Calculated properties

Calculations on AuNi2Sn2 (space group #51) with DFT (PBEsol) yield a volume of 16.3 Å^3/atom. With HISS, we obtain for Ta3ZnN (space group #63) (at 4 gigapascals) a volume of 13.8 Å^3/atom. With r²SCAN+rVV10, we obtain for Sb4S3 (space group #166) a volume of 26.4 Å^3/atom. With PET-OMAD-S (machine-learned potential), we obtain for scheelite strontium tungstate a volume of 14.4 Å^3/atom. With DFT (r2SCAN), we obtain for Pb2CdSnTe4 (space group #160) (uniaxially strained by -1.5% along [0001]) a volume of 32.3 Å^3/atom. Calculations on W2Ru5Co (space group #38) with PET-OMat-S (machine-learned potential) yield a volume of 13.9 Å^3/atom. Calculations on zinc gallium selenide (space group #160) with optB88-vdW yield a volume of 24.7 Å^3/atom. Calculations on CsK2TlCl4 (space group #10) with SCAN yield a volume of 33.9 Å^3/atom.